## rutile GeO2, interstitial hydrogen, in the growth that favours it most, with chemical potentials relative to the elements of -0.71 eV for H
r2SCAN with HSE06 band edges results
remark: not checked against measurements
formation energy at the VBM for charge state +1: -1.48 eV
formation energy with the Fermi level at midgap: 0.40 eV

## t-Te, interstitial carbon, in the growth that favours it most, with chemical potentials relative to the elements of 0 eV for C
r2SCAN+rVV10 with HSE06 band edges results
remark: an unsure finite-size correction; a lower state may be missing; not checked against measurements
formation energy at the VBM for charge state +2: 3.95 eV
formation energy at the VBM for charge state +1: 4.11 eV
formation energy at the VBM for charge state 0: 4.36 eV
formation energy at the VBM for charge state -1: 4.76 eV
formation energy at the VBM for charge state -2: 5.35 eV
formation energy with the Fermi level at midgap: 4.36 eV

## MgAl2O4 spinel [Fd-3m], As on Mg's site, in the growth that favours it most, with chemical potentials relative to the elements of 0 eV for As and -4.07 eV for Mg
r2SCAN with HSE06 band edges results
remark: not checked against measurements
formation energy at the VBM for charge state +2: -3.53 eV
formation energy at the VBM for charge state +1: -0.89 eV
formation energy at the VBM for charge state 0: 3.87 eV
formation energy at the VBM for charge state -1: 9.62 eV
formation energy with the Fermi level at midgap: 2.71 eV

## B4C [#8], fluorine at the carbon position, on the 2a site with 4 B neighbours at a mean 1.56 Å, in the growth that favours it most, with chemical potentials relative to the elements of -4 eV for F and -0.55 eV for C
r2SCAN with HSE06 band edges results
remark: an unsure finite-size correction; not checked against measurements
formation energy at the VBM for charge state +3: 2.83 eV

## cubic SrTiO3 [#221], yttrium at the strontium position, in the growth that favours it most, with chemical potentials relative to the elements of -2.81 eV for Y and -2.26 eV for Sr
r2SCAN with HSE06 band edges results
remark: not checked against measurements
formation energy at the VBM for charge state +1: -3.07 eV
formation energy with the Fermi level at midgap: -1.40 eV

## ZnInGaO4 [#160], cerium at the indium position, in the growth that favours it most, with chemical potentials relative to the elements of -5.03 eV for Ce and -0.02 eV for In
r2SCAN with HSE06 band edges results
remark: not checked against measurements
formation energy at the VBM for charge state +1: -1.76 eV
formation energy with the Fermi level at midgap: -0.25 eV

## ordered Sc0.125Al0.875N [#8], sodium at the aluminum position, an ordered alloy, on the 2a site with 4 N neighbours at a mean 1.91 Å, in the growth that favours it most, with chemical potentials relative to the elements of 0 eV for Na and -2.23 eV for Al
r2SCAN with HSE06 band edges + a polaron self-interaction correction results
remark: a lower state may be missing; the host itself is unstable; the chemical potentials are unsure; not converged with the cell's size; not checked against measurements
formation energy at the VBM for charge state -1: 6.03 eV

## 3C-SiC [F-43m], interstitial P, in the growth that favours it most, with chemical potentials relative to the elements of 0 eV for P
r2SCAN with HSE06 band edges results
remark: a lower state may be missing; not converged with the cell's size; an unsure finite-size correction; not checked against measurements
formation energy at the VBM for charge state +4: 4.42 eV

## inverse spinel Zn2SnO4 [#91], strontium at the tin position, in the growth that favours it most, with chemical potentials relative to the elements of -5.67 eV for Sr and -3.41 eV for Sn
r2SCAN with HSE06 band edges results
remark: not checked against measurements
formation energy at the VBM for charge state 0: 5.52 eV
formation energy at the VBM for charge state -2: 7.96 eV
formation energy with the Fermi level at midgap: 4.69 eV

## rutile (TiO2), nickel at the titanium position, in the growth that favours it most, with chemical potentials relative to the elements of -1.42 eV for Ni and -7.76 eV for Ti
r2SCAN with HSE06 band edges results
remark: a lower state may be missing; not checked against measurements
formation energy at the VBM for charge state -4: 10.86 eV

## cubic Sc2O3 [Ia-3], S on O's site, in the growth that favours it most, with chemical potentials relative to the elements of 0 eV for S and -2.6 eV for O
r2SCAN with HSE06 band edges results
remark: not checked against measurements
formation energy at the VBM for charge state +2: -1.60 eV
formation energy at the VBM for charge state 0: 2.18 eV
formation energy with the Fermi level at midgap: 2.18 eV

## tetragonal PbTiO3 [P4mm], interstitial Cr, in the growth that favours it most, with chemical potentials relative to the elements of -2.1 eV for Cr
r2SCAN with HSE06 band edges results
remark: a lower state may be missing; an unsure finite-size correction; not checked against measurements
formation energy at the VBM for charge state +5: -2.46 eV
formation energy at the VBM for charge state +4: -2.33 eV

## molybdenite (MoS2) [#194], interstitial boron, in the growth that favours it most, with chemical potentials relative to the elements of -0.2 eV for B
r2SCAN+rVV10 with HSE06 band edges results
remark: a lower state may be missing; not checked against measurements
formation energy at the VBM for charge state +3: 2.73 eV
formation energy at the VBM for charge state +2: 2.85 eV
formation energy at the VBM for charge state +1: 2.98 eV
formation energy at the VBM for charge state 0: 3.75 eV
formation energy at the VBM for charge state -1: 4.33 eV
formation energy at the VBM for charge state -2: 5.76 eV

## α-Si3N4 [#159], rhenium at the silicon position, on the 6c site with 4 N neighbours at a mean 1.74 Å, in the growth that favours it most, with chemical potentials relative to the elements of 0 eV for Re and -1.6 eV for Si
r2SCAN with HSE06 band edges results
remark: an unsure finite-size correction; not checked against measurements
formation energy at the VBM for charge state +3: 0.92 eV
formation energy at the VBM for charge state -3: 18.56 eV
formation energy at the VBM for charge state -4: 24.37 eV
formation energy at the VBM for charge state -5: 30.54 eV

## greenockite (CdS), interstitial sodium, in the growth that favours it most, with chemical potentials relative to the elements of -1.24 eV for Na
r2SCAN+rVV10 with HSE06 band edges + a hydrogenic model with r2SCAN's band mass results
remark: a lower state may be missing; not checked against measurements
formation energy at the VBM for charge state 0: 0.90 eV

## ordered Ge0.25Si0.75 [#115], gadolinium at the silicon position, an ordered alloy, on the 2g site with 2 Si + 2 Ge neighbours at a mean 2.38 Å, with chemical potentials relative to the elements of 0 eV for Gd and 0 eV for Si
r2SCAN with HSE06 band edges results
remark: not converged with the cell's size; the guest's 4f shell is frozen; not checked against measurements
formation energy at the VBM for charge state +1: 1.81 eV
formation energy at the VBM for charge state 0: 2.10 eV
formation energy at the VBM for charge state -1: 2.65 eV
formation energy with the Fermi level at midgap: 2.10 eV